Simulation summary

crystal  space group  case  functional  remark  result
ZrHfO<sub>4</sub>  Pc  oxygen–zirconium divacancy (V<sub>O</sub>–V<sub>Zr</sub>), atomically ordered alloy, global-minimum geometry for each charge state q  DFT (r2SCAN)  not checked against measurements  algebraically smallest eigenvalue of P<sub>ij</sub>, the elastic dipole tensor, in the -4 charge state with E<sub>F</sub> at the valence-band edge (positive if the crystal expands) 0.9 eV; intermediate principal value of the force dipole tensor (elastic dipole, positive for dilation of the crystal) in the -4 charge state, E<sub>F</sub> at the valence band top 16.1 eV; largest principal value of the elastic dipole tensor in charge state -4 with the Fermi level at the VBM (positive for lattice expansion) 17.7 eV
alpha-Al2O3  R-3c  C on Al's site next to C on Al's site, in its lowest form at each charge  DD-r2SCAN  the supercell may bias an open shell's anisotropy; not checked against measurements  algebraically smallest eigenvalue of P<sub>ij</sub>, the elastic dipole tensor, in the +4 charge state with E<sub>F</sub> at the valence-band edge (positive if the crystal expands) -9.4 eV; intermediate principal value of the force dipole tensor (elastic dipole, positive for dilation of the crystal) in the +4 charge state, E<sub>F</sub> at the valence band top -4.6 eV; largest principal value of the elastic dipole tensor in charge state +4 with the Fermi level at the VBM (positive for lattice expansion) 49.4 eV
beta-Si<sub>3</sub>N<sub>4</sub>  -  Ir-for-Si substitution (Ir<sub>Si</sub>), most stable geometry for each charge state  hybrid DFT (HSE06)  the spin is unsure; the supercell may bias an open shell's anisotropy; not checked against measurements  algebraically smallest eigenvalue of P<sub>ij</sub>, the elastic dipole tensor, in the -1 charge state with E<sub>F</sub> at the valence-band edge (positive if the crystal expands) 0.8 eV; intermediate principal value of the force dipole tensor (elastic dipole, positive for dilation of the crystal) in the -1 charge state, E<sub>F</sub> at the valence band top 18.5 eV; largest principal value of the elastic dipole tensor in charge state -1 with the Fermi level at the VBM (positive for lattice expansion) 21.8 eV
monoclinic HfO2  P21/c  interstitial H, in its lowest form at each charge  DD-r2SCAN  not checked against measurements  algebraically smallest eigenvalue of P<sub>ij</sub>, the elastic dipole tensor, in the +1 charge state with E<sub>F</sub> at the valence-band edge (positive if the crystal expands) -2.6 eV; intermediate principal value of the force dipole tensor (elastic dipole, positive for dilation of the crystal) in the +1 charge state, E<sub>F</sub> at the valence band top 0.2 eV; largest principal value of the elastic dipole tensor in charge state +1 with the Fermi level at the VBM (positive for lattice expansion) 5.4 eV
bixbyite In<sub>2</sub>O<sub>3</sub>  -  La interstitial (La<sub>i</sub>), in the energetically most favorable arrangement on its migration route  hybrid DFT (HSE06)  not checked against measurements  algebraically smallest eigenvalue of P<sub>ij</sub>, the elastic dipole tensor, in the +3 charge state with E<sub>F</sub> at the valence-band edge (positive if the crystal expands) 22.8 eV; intermediate principal value of the force dipole tensor (elastic dipole, positive for dilation of the crystal) in the +3 charge state, E<sub>F</sub> at the valence band top 23.4 eV; largest principal value of the elastic dipole tensor in charge state +3 with the Fermi level at the VBM (positive for lattice expansion) 23.4 eV
4H-SiC  -  Al interstitial (Al<sub>i</sub>), in the energetically most favorable arrangement on its migration route  DFT (r2SCAN)  not checked against measurements  algebraically smallest eigenvalue of P<sub>ij</sub>, the elastic dipole tensor, in the +3 charge state with E<sub>F</sub> at the valence-band edge (positive if the crystal expands) 7.3 eV; intermediate principal value of the force dipole tensor (elastic dipole, positive for dilation of the crystal) in the +3 charge state, E<sub>F</sub> at the valence band top 21.0 eV; largest principal value of the elastic dipole tensor in charge state +3 with the Fermi level at the VBM (positive for lattice expansion) 21.0 eV
rutile SnO2  P42/mnm  Ga on Sn's site next to interstitial H, in its lowest form at each charge  HSEsol  not checked against measurements  P<sub>min</sub> (q = 0), lowest principal value of the elastic dipole tensor P<sub>ij</sub> (P > 0 for expansion) -9.3 eV; intermediate eigenvalue of the elastic dipole tensor in charge state 0 (positive for lattice expansion) -6.9 eV; maximum eigenvalue of the elastic dipole tensor P<sub>ij</sub> for q = 0 (positive = expansive) 4.0 eV
wurtzite GaN  P6<sub>3</sub>mc  Na-for-Ga substitution (Na<sub>Ga</sub>), most stable geometry for each charge state  hybrid DFT (HSE06)  not checked against measurements  algebraically smallest eigenvalue of P<sub>ij</sub>, the elastic dipole tensor, in the -2 charge state with E<sub>F</sub> at the valence-band edge (positive if the crystal expands) 9.8 eV; intermediate principal value of the force dipole tensor (elastic dipole, positive for dilation of the crystal) in the -2 charge state, E<sub>F</sub> at the valence band top 9.8 eV; largest principal value of the elastic dipole tensor in charge state -2 with the Fermi level at the VBM (positive for lattice expansion) 12.0 eV
CaF<sub>2</sub>  Fm-3m  calcium–fluorine divacancy (V<sub>Ca</sub>–V<sub>F</sub>), most stable geometry for each charge state  DFT (r2SCAN)  the supercell may bias an open shell's anisotropy; not checked against measurements  algebraically smallest eigenvalue of P<sub>ij</sub>, the elastic dipole tensor, in the -2 charge state with E<sub>F</sub> at the valence-band edge (positive if the crystal expands) 9.1 eV; intermediate principal value of the force dipole tensor (elastic dipole, positive for dilation of the crystal) in the -2 charge state, E<sub>F</sub> at the valence band top 9.7 eV; largest principal value of the elastic dipole tensor in charge state -2 with the Fermi level at the VBM (positive for lattice expansion) 9.7 eV
alpha-quartz SiO2  P3221  B on Si's site next to P on Si's site, in its lowest form at each charge  hybrid DFT (HSE06)  the supercell may bias an open shell's anisotropy; not checked against measurements  algebraically smallest eigenvalue of P<sub>ij</sub>, the elastic dipole tensor, in the +1 charge state with E<sub>F</sub> at the valence-band edge (positive if the crystal expands) -9.0 eV; intermediate principal value of the force dipole tensor (elastic dipole, positive for dilation of the crystal) in the +1 charge state, E<sub>F</sub> at the valence band top -5.8 eV; largest principal value of the elastic dipole tensor in charge state +1 with the Fermi level at the VBM (positive for lattice expansion) -2.6 eV
c-Si  -  C-vacancy complex (C<sub>Si</sub>–V<sub>Si</sub>), most stable geometry for each charge state  DFT (r2SCAN)  -  algebraically smallest eigenvalue of P<sub>ij</sub>, the elastic dipole tensor, in the -1 charge state with E<sub>F</sub> at the valence-band edge (positive if the crystal expands) -34.3 eV; intermediate principal value of the force dipole tensor (elastic dipole, positive for dilation of the crystal) in the -1 charge state, E<sub>F</sub> at the valence band top -18.3 eV; largest principal value of the elastic dipole tensor in charge state -1 with the Fermi level at the VBM (positive for lattice expansion) -4.3 eV
InGaZnO4  P2/m  Si on Ga's site next to a vacancy of Zn, with its cations ordered, in its lowest form at each charge  hybrid DFT (HSE06)  not checked against measurements  algebraically smallest eigenvalue of P<sub>ij</sub>, the elastic dipole tensor, in the -1 charge state with E<sub>F</sub> at the valence-band edge (positive if the crystal expands) -5.3 eV; intermediate principal value of the force dipole tensor (elastic dipole, positive for dilation of the crystal) in the -1 charge state, E<sub>F</sub> at the valence band top -4.0 eV; largest principal value of the elastic dipole tensor in charge state -1 with the Fermi level at the VBM (positive for lattice expansion) -0.9 eV